First-principles data

Q: What does RPBE on rescaled r2SCAN geometries (VASP) give for S on Ag's site at the coherent twin boundary on (111) in Ag [Fm-3m] (remark: not checked against measurements)?
A: The segregation energy (on the site nearest the fault plane, negative if bound) is -0.014 eV.

Task: estimate the r2SCAN+rVV10 result for the reaction O-SiMe(OMe)2* + H2O → O-SiMe(OH)(OMe)* + MeOH (co-reactant's ligand exchange; following O-H* + SiMe(OMe)3 → O-SiMe(OMe)2* + MeOH; the grafted Si is bonded to one O of the surface) on α-cristobalite SiO2(101) surface with 4.9 single silanol groups/nm² (periodic cell with a 1.63 nm² cross section).
Answer: highest occupied level of the slab (before the step, relative to vacuum) -7.41 eV, lowest unoccupied level of the slab (before the step, relative to vacuum) -0.96 eV and change in the cell's outward dipole (at the transition state, from the surface before the step) -0.16 e Å

Task: estimate the HSE06-D3(BJ)//r2SCAN+rVV10 result for the reaction SiH3* → SiH2* + H* (decomposition of an adsorbed fragment; the group's H moves to a surface Ga atom that is three or more bonds from its site, and its Si atom bonds to a surface N atom that is two bonds from its site) at two bonded surface atoms (Ga-H and N-SiH3) on otherwise adsorbate-free GaN(10-10) surface (1.32 nm² slab cell) (remark: not checked against measurements).
Answer: reaction energy 0.64 eV and reaction energy (to the product, at the best site found) -0.55 eV

Task: estimate the DFT-HSE06 result for a P-on-Si substitution complexed with a F-on-O substitution in ZrSiO4 [#141] (charge -1, spin 1/2, about C1 symmetry, nucleus: Zr with 1 F at 2.10 Å and 7 O at 2.17 to 2.33 Å, 3.47 Å from the atom with the most spin) (remark: hardly checked against measurements for such a metal; this charge is never the stable one; much of the isotropic part may be the PAW potential's error; the isotropic part is numerically unsure by about 3 MHz; the orbital term is left out, and may be large; the isotropic part lacks core polarization).
Answer: isotropic ⁹¹Zr hyperfine coupling a 36.6 MHz

Q: What does r2SCAN+rVV10 give for the band of the Hf-O stretch of OH bonded to Al and Hf (one mode per cell) at the reacting site after the step O-H* + AlMe3 → O-AlMe2* + CH4 on hydroxylated monoclinic HfO2(-111) slab carrying 2.3 bridging and 2.3 terminal OH groups per square nanometer (lateral cell size 1.3 nm²) (remark: the product may have lower forms; less sure, as it couples to atoms that were held)?
A: The share of the named motion in the band is 77 %.

Q: What does r2SCAN+rVV10 give for the band of the Al-O stretch of OH bonded to Al and In (one mode per cell) at the reacting site before the step O-AlCl2* + H2O → O-AlCl(OH)* + HCl (earlier: AlCl3 monomer binds at O-H and loses Cl as HCl) on a-InGaZnO4 with 6.9 surface OH sites per nm² (lateral cell size 1.2 nm²) (remark: one small patch, and a learned potential made the glass)?
A: The mean length of the stretching bonds is 1.786 Å and the Cartesian force constant between the bond's two atoms (along the bond) is 13.2 eV/Å².

Task: estimate the RPBE//rev-vdW-DF2 result for the reaction Rh(MeCp)(chd)* → Rh(chd)* + (MeCp)* on Rh(111) precovered with 7.6 O per nm² (1.57 nm² cell, chd: 1,3-cyclohexadiene) (remark: includes a transfer of charge that depends on the cell, and is probably overstated; the layer has a lower arrangement that the search missed; the search may have missed a lower arrangement of the layer).
Answer: activation barrier from the adsorbed reactant 1.80 eV

Q: What does r2SCAN+rVV10 give for Fe4 cluster on Co(0001) (unreacted with the surface) (remark: this method missed its lab check)?
A: The energy of the heaped or upright form less the flat-lying form is 1.62 eV.